cubic Co₂Hf (space group Fd3̄m) | DFT-PBEsol | lowest zone-centre optic mode frequency (negative when imaginary): 109.0 cm^-1
stannite Cu2HgSiTe4 (space group I-42m) | DFT-PBEsol | lowest zone-centre optic mode frequency (negative when imaginary): 34.91 cm^-1
AlB2-type ScB₂ (space group P6/mmm), -1% uniaxial strain along [1-100] | DFT-PBEsol | lowest zone-centre optic mode frequency (negative when imaginary): 429.2 cm^-1
tetragonal SiSe₂ (space group I4̄2d) | MACE-MPA-0+D3(BJ) (machine-learned potential) | lowest zone-centre optic mode frequency (negative when imaginary): 66.55 cm^-1
monoclinic Al₂Ga₄P₅Sb (space group Pm), on the lattice of Ga4Al2As5Sb | PET-MAD-S 1.6 (machine-learned potential) | lowest zone-centre optic mode frequency (negative when imaginary): 63.80 cm^-1
tetragonal LiTlOS (space group P4/nmm) | DFT (LDA) | lowest zone-centre optic mode frequency (negative when imaginary): -97.70 cm^-1
cubic ZnTe (space group F4̄3m), -4.5% uniaxial strain along [110] | DFT (r2SCAN) | lowest zone-centre optic mode frequency (negative when imaginary): 178.5 cm^-1 | ⟨ε_∞⟩: 7.881; vs experiment: unstrained ZnTe (zincblende, F-43m): electronic permittivity 7.3
cubic Pd₂Si (space group Fm3̄m) | MACE-MPA-0 (machine-learned potential) | lowest zone-centre optic mode frequency (negative when imaginary): 174.4 cm^-1
Ga2Al2NP3 (space group Pm) | PET-OMAD-S (machine-learned potential) | lowest zone-centre optic mode frequency (negative when imaginary): 81.20 cm^-1
orthorhombic IrTe₂ (space group Pnnm) | DFT-PBEsol | lowest zone-centre optic mode frequency (negative when imaginary): 74.79 cm^-1
NaHgBr2 (space group R-3m) | DFT-PBEsol (remark: doubtful: it relaxed to a cell whose proportions differ from the given one's by over 8%) | lowest zone-centre optic mode frequency (negative when imaginary): 68.30 cm^-1
V6CuNi (space group Pm-3) | MACE-MPA-0 (machine-learned potential) | lowest zone-centre optic mode frequency (negative when imaginary): 85.26 cm^-1
cubic Cu₂O (space group Pn3̄m), +1.6% biaxial strain in the (001) plane | rigid-ion Morse (force field) | lowest zone-centre optic mode frequency (negative when imaginary): -51.39 cm^-1
orthorhombic ordered W₀.₅Mo₀.₅Se₂ (space group Pmmn), +0.5% uniaxial strain along [010] | GFN1-xTB (tight binding) | lowest zone-centre optic mode frequency (negative when imaginary): 19.85 cm^-1
Al2S3 (space group R-3c) | MACE-MPA-0 (machine-learned potential) | lowest zone-centre optic mode frequency (negative when imaginary): 160.1 cm^-1
Al2PSb (space group R3m), at 1 GPa | RPBE | lowest zone-centre optic mode frequency (negative when imaginary): 75.21 cm^-1
cubic InN (space group F4̄3m), +3% uniaxial strain along [110] | DFT-PBEsol | lowest zone-centre optic mode frequency (negative when imaginary): 431.9 cm^-1
hexagonal ordered Ge₀.₇₅Si₀.₂₅ (space group P6̄m2), -2% uniaxial strain along [0001] | Tersoff (force field) | lowest zone-centre optic mode frequency (negative when imaginary): 74.32 cm^-1
tetragonal W₄N₃ (space group I4/mmm) | SevenNet-0 (machine-learned potential) | lowest zone-centre optic mode frequency (negative when imaginary): -366.1 cm^-1
orthorhombic MgCl₂ (space group Pnnm) | DFT-PBEsol | lowest zone-centre optic mode frequency (negative when imaginary): 58.06 cm^-1
trigonal YLaO₃ (space group P3̄m1), +3.6% biaxial strain in the (0001) plane | DFT (r2SCAN) | lowest zone-centre optic mode frequency (negative when imaginary): 75.08 cm^-1 | ⟨ε_∞⟩: 4.380 | static refractive index n(0) averaged over directions: 2.093 | linear birefringence (e-ray index minus o-ray index): 0.001
cubic CsO4Cl (space group F-43m) | PW91 | lowest zone-centre optic mode frequency (negative when imaginary): 65.96 cm^-1
monoclinic WNbGeSi₃ (space group Cm) | MACE-MPA-0 (machine-learned potential) | lowest zone-centre optic mode frequency (negative when imaginary): 138.0 cm^-1
TiO₂-B | GFN1-xTB (tight binding) | lowest zone-centre optic mode frequency (negative when imaginary): 102.4 cm^-1
purple plague (Al₂Au), +1.5% uniaxial strain along [001], other dimensions held | DFT-PBE | lowest zone-centre optic mode frequency (negative when imaginary): 214.8 cm^-1
rhombohedral Be₂BVO₆ (space group R3) | PET-OMat-S (machine-learned potential) | lowest zone-centre optic mode frequency (negative when imaginary): 167.0 cm^-1
rhombohedral Cu₄PdLa (space group R3m) | PET-OMat-S (machine-learned potential) | lowest zone-centre optic mode frequency (negative when imaginary): 78.57 cm^-1
InBPSb (space group Pmm2) | PET-MAD-S 1.6 (machine-learned potential) | lowest zone-centre optic mode frequency (negative when imaginary): 72.71 cm^-1
tetragonal NbGaO₄ (space group I4̄m2) | DFT-PBEsol | lowest zone-centre optic mode frequency (negative when imaginary): 127.9 cm^-1
zinc-blende ZnSe (space group F4̄3m), -1% biaxial strain in the (001) plane | DFT-PBE | lowest zone-centre optic mode frequency (negative when imaginary): 198.1 cm^-1
TiAl2 (space group Cmmm), +2.25% uniaxial strain along [001], other dimensions held | DFT-PBE | lowest zone-centre optic mode frequency (negative when imaginary): 215.0 cm^-1
rhombohedral AlGaIn₂P₄ (space group R3m), at 1 GPa | DFT-PBEsol | lowest zone-centre optic mode frequency (negative when imaginary): 44.26 cm^-1